{"formula": "m-ZrO2", "case": "(F_O + Cl_O) complex, charge -1, spin 1/2, on the O site with 3 Zr at a mean 2.09 Å and the O site with 3 Zr at a mean 2.09 Å, about C1 symmetry, nucleus: O with 4 Zr at 2.10 to 2.29 Å, 2.1 Å from the atom with the most spin", "xc": "PBEsol on HSE06 geometries", "remark": "this charge is never the stable one", "isotropic ¹⁷O HFCC [MHz]": 1.39, "¹⁷O anisotropic hfi parameter (A∥ − a)/2 [MHz]": -5.35, "eQV_zz/h at the ¹⁷O nucleus [MHz]": 0.39, "net spin within the atom's Voronoi cell [electrons]": 0.061}